bare monoclinic HfO2(-111), surface Hf atom (bonded to 5 O, and to Cl of the adsorbate; 0.7 Å below the adsorbate-free surface's top heavy atom) beside the adsorbed product of the step SiCl3* → SiCl2* + Cl* (earlier: Si2Cl6 dissociates at its bond to SiCl3; SiCl3 = trichlorosilyl), coverage 0.76 per nm²
functional: HSE06 ΔSCF on r²SCAN+rVV10 geometries
remark: its lab check passed, but had no case like this; its calibration, in a metal, may not carry over; the product may have lower forms; less sure for a transition metal in a compound
binding energy Eb of the hafnium 4f7/2 level with respect to the vacuum level of the surface without adsorbates (calibrated to one measured line): 21.43 eV